Q: What does r2SCAN+rVV10 give for the reaction Ti(OiPr)4 → Ti(OiPr)3* + OiPr* (dissociative adsorption) on clean m-ZrO2(-111) (1.33 nm² supercell) (remark: the saddle covers only a later part of the step)?
A: The TS bond length of the new Ti-O bond is 2.68 Å, the TS bond length of the new O-Zr bond is 2.08 Å and the TS bond length of the scissile Ti-O bond is 2.58 Å.